Calculated properties

Calculations on HNMe2 adsorbed on fluorinated rutile SnO2(110), with 4.7 terminal F and 4.7 bridging F per nm² (coverage 0.78 per nm², intact) with r2SCAN+rVV10 (remark: the gap nearly closes, so it's sensitive to the cell and method) yield a nonlocal correlation contribution to the adsorption energy (dispersion) of -0.22 eV.
With r2SCAN+rVV10, we obtain for O$_3$ on clean β-Ga$_2$O$_3$(010) (coverage 0.73 per nm², intact) (remark: the program warned about an electronic state; the gap nearly closes, so it's sensitive to the cell and method; the surface is metastable, as it has a lower form) a nonlocal correlation contribution to the adsorption energy (dispersion) of -0.19 eV, a change in zero-point energy upon adsorption of 0.04 eV and a highest harmonic vibrational frequency of the adsorbate of 1073 cm-1.